Simulation summary

D023 InPd₃, -1% biaxial strain in the (100) plane by DFT (PBEsol) => E_strained − E_unstrained 2.030 meV per atom, mean in-plane stress σ∥ (positive = tensile) -2.107 GPa
antiperovskite InNTi₃, +1.5% uniaxial strain along [001] by DFT (r2SCAN) => E_strained − E_unstrained -2.474 meV per atom, uniaxial stress (+ tensile, − compressive) -1.798 GPa
BaGeO₃ (R3̄), +1% biaxial strain in the (11-20) plane, other dimensions held by PET-MAD-S 1.6 (machine-learned potential) => E_strained − E_unstrained 2.139 meV per atom, mean in-plane stress σ∥ (positive = tensile) 2.321 GPa
beryllium cadmium oxide BeCd₂O₃ (Imm2), -2.4% biaxial strain in the (001) plane, other dimensions held by MACE-MPA-0+D3(BJ) (machine-learned potential) => E_strained − E_unstrained 12.10 meV per atom, mean in-plane stress σ∥ (positive = tensile) -6.829 GPa
2H-CSi (P6₃mc), +1.6% biaxial strain in the (11-20) plane by r2SCAN-L => E_strained − E_unstrained 8.768 meV per atom, mean in-plane stress σ∥ (positive = tensile) 8.554 GPa
GaAlAs2 (P3m1), +1.5% biaxial strain in the (0001) plane, other dimensions held by DFT (PBEsol) => E_strained − E_unstrained 5.112 meV per atom, mean in-plane stress σ∥ (positive = tensile) 2.483 GPa
VIrCo intermetallic (P6₃/mmc), +1.5% biaxial strain in the (0001) plane, other dimensions held by MACE-MPA-0 (machine-learned potential) => E_strained − E_unstrained 9.949 meV per atom, mean in-plane stress σ∥ (positive = tensile) 8.090 GPa
ordered Hg₀.₂Zn₀.₈S (I4̄), +0.8% biaxial strain in the (001) plane by DFT (PBEsol) => E_strained − E_unstrained 0.651 meV per atom, mean in-plane stress σ∥ (positive = tensile) 0.639 GPa